Simulation summary

- regular As–As bond with 2 extra F near the interface of As-terminated In0.5Ga0.5As(001) capped by Al2O3, d = 1.2 Å into In0.5Ga0.5As, interface 1: upper As-term. In0.5Ga0.5As(001)/Al2O3: HSE (remark: one site in one model; shallow levels aren't counted; the passivant doesn't stay bonded at the defect; the defect moves or rebonds away from this site; includes a wider rearrangement of the stack) stable charge across the gap of In0.5Ga0.5As 0.00 e